Task: estimate the r2SCAN on r2SCAN+rVV10 geometries result for a Cl atom (bonded to C of the surface) of reacted Cl2 (split into CH3Cl (with CH3 from the slab, with no bond to the surface) and Cl (on Si)) on CH3-terminated amorphous SiO2 (4.1 Si-CH3 nm⁻²) (at a coverage of 0.69/nm²) (remark: one small patch, and a learned potential made the glass; other products may be lower).
Answer: Cl Bader charge (ground state) -0.30 e, Bader charge on Cl in the core-hole state, including the charge of the hole 0.27 e and Bader electrons gained by the adsorbate upon core-hole creation (overestimates the charge transfer) 0.42

Q: What does r2SCAN on r2SCAN+rVV10 geometries give for a Cl atom (in Cl2P; bonded to P) of reacted PCl3 (split into Cl2P (on Ir and O) and Cl (on Ir)) on p(2×2)-O/Ir(111) (0.25 ML, fcc hollow) (at a coverage of 0.98/nm²) (remark: other products may be lower)?
A: The Cl Bader charge (ground state) is -0.54 e, the Bader charge on Cl in the core-hole state, including the charge of the hole is 0.04 e and the Bader electrons gained by the adsorbate upon core-hole creation (overestimates the charge transfer) is 0.74.

Task: estimate the r2SCAN on r2SCAN+rVV10 geometries result for a Cl atom (bonded to Si of the surface) of reacted SiCl2 (split into ClSi (on Si) and Cl (on Si)) on clean Si(100)-p(2×2) with buckled dimers (at a coverage of 0.85/nm²) (remark: other products may be lower).
Answer: Cl Bader charge (ground state) -0.76 e, Bader charge on Cl in the core-hole state, including the charge of the hole -0.03 e and Bader electrons gained by the adsorbate upon core-hole creation (overestimates the charge transfer) 0.21

Q: What does r2SCAN on r2SCAN+rVV10 geometries give for a Cl atom (bonded to Al of the surface; one of 3 alike) of reacted PCl3 (split into P (on O) and 3 × Cl (on Al)) on clean α-Al2O3(0001) (at a coverage of 0.73/nm²) (remark: other products may be lower)?
A: The Cl Bader charge (ground state) is -0.80 e, the Bader charge on Cl in the core-hole state, including the charge of the hole is 0.04 e and the Bader electrons gained by the adsorbate upon core-hole creation (overestimates the charge transfer) is 0.17.

Task: estimate the r2SCAN on r2SCAN+rVV10 geometries result for a surface Cl atom (bonded to 2 Hf; 0.5 Å below the surface's top heavy atom; one of 6 alike) of chlorinated monoclinic HfO2(-111), with 2.3 terminal Cl and 6.9 bridging Cl per nm².
Answer: Cl Bader charge (ground state) -0.65 e, Bader charge on Cl in the core-hole state, including the charge of the hole 0.03 e and highest minus lowest initial-state Cl 2p3/2 core-level shift (CLS) among like atoms 0.32 eV

Task: estimate the r2SCAN on r2SCAN+rVV10 geometries result for a Cl atom (bonded to 3 Ru of the surface; one of 3 alike) of reacted PCl3 (split into P (on Ru) and 3 × Cl (on Ru)) on bare Ru(0001) (coverage 0.99 per nm²) (remark: other products may be lower).
Answer: Cl Bader charge (ground state) -0.47 e, Bader charge on Cl in the core-hole state, including the charge of the hole -0.02 e and Bader electrons gained by the adsorbate upon core-hole creation (overestimates the charge transfer) 0.62

Q: What does r2SCAN on r2SCAN+rVV10 geometries give for a Cl atom (bonded to 3 Mo of the surface) of the adsorbed product of the step SiH2Cl2 → SiH2Cl* + Cl* on bare Mo(110) (coverage 0.89 per nm²) (remark: the product may have lower forms)?
A: The Cl Bader charge (ground state) is -0.64 e, the Bader charge on Cl in the core-hole state, including the charge of the hole is -0.11 e and the Bader electrons gained by the adsorbate upon core-hole creation (overestimates the charge transfer) is 0.52.

Q: What does r2SCAN on r2SCAN+rVV10 geometries give for a Cl atom (bonded to Si of the surface; one of 2 alike) of reacted Si2Cl6 (split into Cl4Si2 (on Ni and Si) and 2 × Cl (on Si)) on bare NiSi (010) substrate (Pnma axes, b < a, c) (at a coverage of 0.89/nm²) (remark: the thin slab distorts; the surface is metastable, as it has a lower form; other products may be lower)?
A: The Cl Bader charge (ground state) is -0.74 e, the Bader charge on Cl in the core-hole state, including the charge of the hole is -0.10 e, the Bader electrons gained by the adsorbate upon core-hole creation (overestimates the charge transfer) is 0.52 and the highest minus lowest initial-state Cl 2p3/2 core-level shift (CLS) among like atoms is 0.13 eV.

Q: What does r2SCAN on r2SCAN+rVV10 geometries give for a Cl atom (bonded to 3 W of the surface; one of 2 alike) of reacted WCl5 (split into Cl3W (on W) and 2 × Cl (on W)) on clean (110) surface of tungsten (at a coverage of 0.88/nm²) (remark: other products may be lower)?
A: The Cl Bader charge (ground state) is -0.62 e, the Bader charge on Cl in the core-hole state, including the charge of the hole is -0.11 e and the Bader electrons gained by the adsorbate upon core-hole creation (overestimates the charge transfer) is 0.54.

Task: estimate the r2SCAN meta-GGA result for Cl bound to a monovacancy in Rh in Fm-3m (nearest neighbors of Cl: 12 Rh).
Answer: partial charge on chlorine from Bader analysis -0.40 e and volume of the Cl atom's Bader basin 13.9 Å³

Q: What does r2SCAN on r2SCAN+rVV10 geometries give for a Cl atom (in Cl2Ga; bonded to Ga) of reacted GaCl3 (split into Cl2Ga (on Al and Ni) and Cl (on Al and Ni)) on bare NiAl(110) (coverage 1.08 per nm²) (remark: other products may be lower)?
A: The Cl Bader charge (ground state) is -0.56 e, the Bader charge on Cl in the core-hole state, including the charge of the hole is 0.05 e and the Bader electrons gained by the adsorbate upon core-hole creation (overestimates the charge transfer) is 0.70.